DFT results

ωB97X-D3(BJ) predicts that the transition state of the gas-phase protolysis Pt(CH3)(cod)(OH) + H2O → Pt(cod)(OH)2 + CH4 (singlet path; cod: 1,5-cyclooctadiene) has a H···C separation in the nascent bond of 1.39 Å and a Mayer bond order of the forming H-C bond of 0.47.
HSE06 on r2SCAN geometries gives a Ga atom (neighbours O at 1.78, 1.83 and 1.90 Å; nearest metal Ga at 3.19 Å; 1.88 Å from the defect) at an O vacancy (charge +1; the missing O was bonded to 3 Ga; nearest metals Ga at 1.9 Å, Ga at 2.0 Å, Ga at 2.4 Å, Ga at 2.9 Å and In at 3.7 Å) in amorphous In-Ga oxide (In:Ga = 1:5) (remark: not checked against measurements; a learned potential made the glass; this method's Ga and In couplings were 30 to 70% too small in two measured radicals; the isotropic part lacks core polarization; this form is never the stable one in HSE06) an isotropic average Tr(A)/3 of the ⁶⁹Ga hyperfine tensor of 604 MHz, a principal value of A(⁶⁹Ga) with the smallest magnitude of 563 MHz, a ⁶⁹Ga hyperfine tensor eigenvalue of second-largest magnitude of 566 MHz and a largest-magnitude principal value of the ⁶⁹Ga hyperfine tensor of 682 MHz.
r2SCAN+rVV10 predicts that the band of the N-C stretch of CH2 bonded to C and N (mixed with the N-C stretch of CH3 bonded to N; the higher in wavenumber of 2 such; one mode per cell) at the reacting site before the step (O)2Hf(NEtMe)2* + H2O → (O)2Hf(NEtMe)(OH)* + HNEtMe (earlier: Hf(NEtMe)4 binds at O-H and loses NEtMe as HNEtMe, then the grafted group loses NEtMe as HNEtMe to another O-H) on a-SiO2 surface at a coverage of 4.1 OH/nm² (in-plane cell area of 1.5 nm²) (remark: one small patch, and a learned potential made the glass) has a mean bond distance of the stretching bonds of 1.464 Å, a Cartesian interatomic force constant along the bond of 17.8 eV/Å² and an assigned motion's contribution to the vibrational band of 33 %.
RPBE on r2SCAN geometries predicts that Li diffusion by exchange with a vacancy in V2N [P-31m, #162] (V-site substitutional–vacancy pair, vacancy also on the V site) (remark: the same calculation in r2SCAN missed its lab check; a structure wasn't relaxed in its final electronic state) has a diffusion activation energy at constant vacancy concentration of 2.41 eV.
PBEsol ΔSCF on r2SCAN+rVV10 geometries gives a surface O atom (bonded to H and 2 Hf, and to Ti of the adsorbate; 0.1 Å above the adsorbate-free surface's top heavy atom) beside the adsorbed product of the step O-H* + Ti(OiPr)4 → O-Ti(OiPr)3* + iPrOH on hydroxylated monoclinic HfO2(001), with 7.6 bridging OH per nm² (coverage 0.95 per nm²) (remark: its lab check passed, but had no case like this; the product may have lower forms) an O 1s BE (vs. E_vac of the adsorbate-free surface, one-point calibration to experiment) of 537.18 eV and an O 1s binding energy shift relative to the substrate peak of 1.77 eV.
RPBE predicts that the fcc Cu(111) / 12 B atoms per nm² / fcc Cu(111) junction (listed from the bottom up, close-packed rows parallel, the two leads aligned) (remark: the same calculation in r2SCAN missed its lab check; an idealized interface; a lower structure may exist) has a lowest work of separation over all cuts of 1.69 J/m².
r2SCAN+rVV10 gives a top Ba atom (originally bonded to 7 F) carrying 2 I (the surface has 2 F fewer) on BaF2(111) slab (surface area of 1.48 nm² per cell) (remark: a state may be metastable) a Bader net atomic charge (NAC) of Ba of 1.64 e, a Q_Bader(ligands, total) of -1.56 e, an outward shift of the Ba atom of 0.03 Å, a minimum bond length of the Ba atom to the surface of 2.56 Å and a number of unbroken bonds between the Ba atom and the surface of 5.
RPBE + transition-state theory with a kT/h prefactor gives an O vacancy near the interface of orthorhombic Hf0.5Zr0.5O2(100) on amorphous Al2O3 (0.8 Å into the orthorhombic Hf0.5Zr0.5O2 from interface 1, total charge 0, reaction: the O vacancy + H2 → 2 H on its cations) (remark: one path at one site in one model; the bonds that change differ from those named; a carrier stays in the bands, so the reacting atoms have another charge; not checked against measurements) a log10 k_−1 (k_−1 in s⁻¹, reverse step, ZPE-corrected) at 125 °C of 7.1 and a log10 k_−1 (k_−1 in s⁻¹, reverse step, ZPE-corrected) at 400 °C of 9.7.
r2SCAN on HSE06 geometries predicts that Cl on O's site next to Si on Al's site in alpha-Al2O3 [R-3c] (charge +1, spin 1/2, about C1 symmetry, nucleus: Al with 5 O at 1.78 to 2.01 Å and 1 Cl at 2.12 Å, 4.1 Å from the atom with the most spin) (remark: this charge is never the stable one; the isotropic part lacks core polarization) has a ²⁷Al isotropic hyperfine coupling constant of 20.5 MHz and a b(²⁷Al) = (A∥ − A_iso)/2 of 1.51 MHz.
ωB97X-D3(BJ) predicts that the transition state of the gas-phase protolysis SiH(N(CH3)2)3 + HI → SiHI(N(CH3)2)2 + HN(CH3)2 (S = 0 pathway, step 2 of 2) has a r(H–N) for the bond made in the reaction of 1.02 Å and a H-N Mayer bond order (bond formed by the reaction) of 0.90.
HSE06 on r2SCAN+rVV10 geometries gives tetragonal (P42/nmc) HfO2 with La on 3.12% of the cation sites and P on 3.12% of the cation sites (stress-free, one quasi-random Hf30LaPO64 cell) (remark: the same calculation in r2SCAN+rVV10 missed its lab check; the tetragonal cell is distorted, and is tetragonal only on average) an energy above the polar orthorhombic phase (Pca2_1) of -15.0 meV per formula unit.
r2SCAN meta-GGA gives an O atom (bonded to 3 In and 1 Zn at 2.06 to 2.36 Å) in amorphous phase of In-Ga-Zn-O with 5:1:6 cation stoichiometry (defect-free quenched configuration #6) (remark: such values missed their lab check; a learned potential made the glass) a C_Q (e²qQ/h) of ¹⁷O of 3.82 MHz and an asymmetry parameter of the nuclear quadrupole interaction of 0.36.
PBEsol on r2SCAN geometries gives an additional germanium atom in the amorphous TiO2 matrix (charge state +2, EF at midgap, averaged over the lowest-energy site of each cell) (remark: not checked against measurements; a learned potential made the glass) a solution energy relative to bulk Ge of -1.58 eV and a formation energy with μ_Ge set to the energy of an isolated Ge atom of -5.73 eV.
r2SCAN ΔSCF on r2SCAN+rVV10 geometries predicts that an O atom (in C4H10AlO; bonded to C and Al) of reacted AlMe2(OiPr) (split into C4H10AlO (on Cu and O) and CH3 (on O)) on clean Cu2O(111) slab (surface coverage 0.81 nm⁻²) (remark: its lab check passed, but had no case like this; another termination may be more stable; the surface is metastable, as it has a lower form; includes a rearrangement of the slab; other products may be lower) has an O 1s BE (vs. E_vac of the adsorbate-free surface, one-point calibration to experiment) of 536.15 eV, an O 1s binding energy shift relative to the substrate peak of 0.41 eV, an initial-state part of BE(O 1s) − BE(substrate O 1s) of -1.44 eV and a final-state term of ΔEB(O 1s) relative to the substrate peak of 1.85 eV.
HSE06 hybrid DFT gives migration of the Te(Si)–V(Si) pair in beta-SiC (path: the lowest for long-range travel, charge +1) (remark: not checked against measurements) a diffusion energy barrier of 6.14 eV.
LAK on r2SCAN geometries predicts that a Zn atom (bonded to 4 O; 2.59 Å from the defect) at interstitial H (charge -1; as H on metal; nearest metals Zn at 1.7 Å, Zn at 1.7 Å, Zn at 2.1 Å, Zn at 2.6 Å and In at 3.1 Å) in amorphous In-Zn-O with In:Zn = 1:5 (remark: such values missed their lab check; a learned potential made the glass; usually not the lowest form at this charge) has a ⁶⁷Zn quadrupole coupling C_Q (eQV_zz/h) of 14.0 MHz.
TASK gives interstitial O near the interface of Al2O3 on Si(001) (1.9 Å into the Si from interface 2, the lower (001) face of Si against Al2O3, bonded to 2 Si at charge 0, bonded to 2 Si at charge -2) (remark: one site in one model; a metastable level in HSE06; its rebonding leaves an atom further out short of a bond; its depth differs with its charge; the same calculation in HSE06 missed its lab check) a thermodynamic transition level ε(0/-1) relative to the Si valence band maximum of 0.72 eV.
r2SCAN on HSE06 geometries predicts that the Zn(Sn) defect in tetragonal rutile SnO2 (charge +2, spin 2, about C2v symmetry, nucleus: O with 2 Sn at 2.16 Å and 1 Zn at 2.33 Å, with the most spin, mean of 2 alike) (remark: a lower, rearranged state exists; in a test radical the isotropic part was over 25% off the all-electron value) has an isotropic hyperfine interaction with the oxygen-17 nucleus of -25.2 MHz and a ¹⁷O dipolar hyperfine coupling T (A∥ = a_iso + 2T) of -32.3 MHz.
r2SCAN + Landauer transport gives B substituted on the Si site at the CoSi2 (fluorite) Σ9 (221)[1-10] symmetric tilt boundary (solute coverage 2.36 atoms/nm²) (remark: this method missed its lab check on pure metals' clean boundaries; may not be converged) an additional specific resistance due to the solute of -0.030 fΩ m², a RA product of 1.95 fΩ m², an average probability of electron reflection of 61.3 % and an areal Landauer conductance of 0.3144 ×10¹⁵ S/m².
r2SCAN+rVV10//rev-vdW-DF2 predicts that the reaction (CH3)2NNH2* → CH3N(CH2)NH2* + H* on Ru(0001) precovered with 2.5 acac per nm² (1.59 nm² cell, acac: acetylacetonate) (remark: the same calculation in rev-vdW-DF2 missed its lab check on clean surfaces' barriers; any barrier to entering the layer is left out) has a transition-state energy referenced to the vapour-phase reactant of -0.86 eV.
r2SCAN meta-GGA gives an O atom (bonded to 1 In, 1 Ga and 2 Zn; 2.75 Å from the defect) at an O vacancy with one H 2.1 Å away (charge -1; as H on metal; the missing O was bonded to 1 Ga and 2 Zn; the metals nearest to the vacant site are Zn at 1.4 Å, Ga at 1.6 Å, Zn at 2.8 Å, Zn at 3.4 Å and Zn at 3.6 Å) in InGaZnO4 in the amorphous state (remark: not checked against measurements; a learned potential made the glass; metals trap two of the electrons, and in HSE06 such forms are almost never as stable as charge +1; without the cell's charged background, about 0.2 eV higher per unit of positive charge; with the core hole its sign may differ) an initial-state chemical shift of the O 1s binding energy from its mean in the defect-free film of 0.33 eV and an initial-state contribution to the O 1s binding energy shift, referenced to the same atom with no defect present of -0.21 eV.
DFT-LDA predicts that a bilayer of MoSiGeN4 (N-Si-N-Mo-N-Ge-N from the bottom) on MoSi2N4 in AbBcBbA BcCaCcB stacking (sites lettered from the bottom, anions in capitals, strained to a common lattice) (remark: not checked against measurements) has a distance from the top atomic plane of the lower layer to the bottom atomic plane of the upper layer of 2.993 Å, a potential step (top vacuum minus bottom vacuum) of -418.1 mV, a wavenumber of the rigid-layer shear mode of 16.5 cm⁻¹ and a rigid-layer breathing mode frequency of 26.8 cm⁻¹.
ωB97X-D3(BJ) predicts that the transition state of the gas-phase addition Mo((CH3)3CN)2Cl2 + BH3 → MoH(BH2NC(CH3)3)((CH3)3CN)Cl2 (singlet path, step 2 of 2) has a scissile B–H bond distance of 1.97 Å, a B-H Mayer bond order (bond broken by the reaction) of 0.18, a r(Mo–H) for the bond made in the reaction of 1.71 Å, a Mo-H Mayer bond order (bond formed by the reaction) of 0.75, a r(B–N) for the bond made in the reaction of 1.43 Å and a B-N Mayer bond order (bond formed by the reaction) of 1.09.
r2SCAN meta-GGA gives an O atom (bonded to 2 In and 1 Zn; to 3 In and 1 Zn without the defect; 2.91 Å from the defect) at an O vacancy holding two H (charge 0; as two H on metals; the missing O was bonded to 3 In; nearest metals In at 1.9 Å, In at 2.3 Å, In at 2.4 Å, Zn at 3.2 Å and Zn at 3.3 Å) in amorphous In-Zn oxide (In:Zn = 1:1) (remark: not checked against measurements; a learned potential made the glass; includes a lasting rearrangement of the glass; with the core hole its sign may differ) an initial-state chemical shift of the O 1s binding energy from its mean in the defect-free film of -0.06 eV and an initial-state contribution to the O 1s binding energy shift, referenced to the same atom with no defect present of -0.14 eV.